Calculated properties

A two-dimensional structure of rhombohedral MoSeTe in R3m, rhombohedral (layer number N = 1) was studied in DFT-LDA, where its cleavage energy equals 0.3 J m⁻².
Within DFT (PBEsol), Si substituting for In (site 2 of 3) in In5P3As2 in I-4m2 (20% Si) is found to have a cell parameter a of 4.210 Å, a c-axis lattice parameter of 28.24 Å, an average bond length at the dopant site (4 nearest neighbors) of 2.381 Å and a relative change in volume per atom of -5.360 %.
Within DFT (PBE), the (10-10) face of rhombohedral Zr2BC in R-3m, rhombohedral (5.8 Å thick film) is found to have a specific surface energy of 3.1 J m⁻².
Mo substituting for Ti in Ti2HfCN2 in P-3m1 (1 in 8) was studied in DFT-LDA, where its electronic DOS in a window of about ±0.4 eV centered on the Fermi energy equals 0.303 states/eV per atom.